Compound & Space group & System & Theory & Remark & net magnetic moment μ [Bohr magnetons per atom] \\
\hline
SnSiMn$_6$Ge$_4$ & P6/mmm & - & r2SCAN & - & 1.06 \\
CoCaS$_2$O$_8$ & C2/m & -0.5% uniaxial strain along [100] & r2SCAN & - & 0.25 \\
MnFe$_3$PtNi$_3$ intermetallic & Imm2 & +1% biaxial strain in the (001) plane, other dimensions held & r2SCAN & - & 1.92 \\
manganese nickel zinc carbide Mn$_2$NiZnC & P4/mmm & spins 120° spiral & PBEsol & - & 0.00 \\
gadolinium trihydride (GdH$_3$) & P6$_3$/mmc & +1% biaxial strain in the (0001) plane & mBEEF & - & 1.75 \\
Fe$_2$ClI$_5$ & Amm2 & - & r²SCAN+rVV10 & - & 1.02 \\
Zn$_2$Gd intermetallic & Fd-3m & -1% uniaxial strain along [110] & PBEsol & - & 0.00 \\
Co$_2$Ag$_3$Al$_3$ intermetallic & P4/mmm & at 10 GPa & WC & - & 0.09 \\
MnNi$_5$Ga$_4$ intermetallic & P4/mmm & at 5 GPa & WC & - & 0.42 \\
B2 AuTi & - & at 5 GPa & LDA & - & 0.00 \\
dysprosium rubidium selenide DyRbSe$_2$ & R-3m & - & AM05+U & doubtful: the run may have ended in a false, metastable or unconverged electronic or spin state & 1.24 \\
Ag$_3$Co$_3$Al intermetallic & R3m & spins ferromagnetic & r2SCAN & - & 0.70 \\